{"compound": "amorphous SiO2 with 4.1 OH per nm²", "system": "reaction O-H* + Si2H6 → O-SiH3* + SiH4 (first ligand exchange), 1.45 nm² cell", "method": "HSE06-D3(BJ)//r2SCAN+rVV10", "remark": "not checked against measurements; one patch of a glass that a learned potential made", "adsorption energy before reaction (negative if bound) [eV]": -0.66, "E_rxn (separated products vs. separated reactants) [eV]": -1.02, "E(adsorbed products) − E(separated reactants), before desorption [eV]": -1.43, "energy required to desorb the gaseous product [eV]": 0.41}
{"compound": "bare silicon (001) wafer surface, 2×1 reconstructed", "system": "reaction NH3(g) → NH2* + H* (dissociative adsorption) at the two atoms of one dimer (bare Si and bare Si), cell cross-section 2.36 nm² parallel to the surface", "method": "HSE06-D3(BJ)//r2SCAN+rVV10", "remark": "not checked against measurements", "adsorption energy before reaction (negative if bound) [eV]": -1.65, "ΔE_rxn from the separated reactants to the product [eV]": -2.25}
{"compound": "H/Si0.5Ge0.5(100)-(2×1) with 1 H on every dimer atom", "system": "reaction Si-H* + GaMe3 → Si-GaMe2* + CH4 (ligand exchange on a hydrogen-ended surface), cell cross-section 1.22 nm² parallel to the surface", "method": "HSE06-D3(BJ)//r2SCAN+rVV10", "remark": "not checked against measurements; one random arrangement of the alloy", "adsorption energy before reaction (negative if bound) [eV]": -0.60, "E_rxn (separated products vs. separated reactants) [eV]": -1.09, "E(adsorbed products) − E(separated reactants), before desorption [eV]": -1.28, "energy required to desorb the gaseous product [eV]": 0.18}
{"compound": "bare β-phase Si3N4 (0001) surface", "system": "reaction SiMe3(NMe2) → SiMe3* + NMe2* (dissociative adsorption), cell cross-section 1.50 nm² parallel to the surface", "method": "HSE06-D3(BJ)//r2SCAN+rVV10", "remark": "not checked against measurements", "adsorption energy before reaction (negative if bound) [eV]": -2.62, "ΔE_rxn from the separated reactants to the product [eV]": -3.68}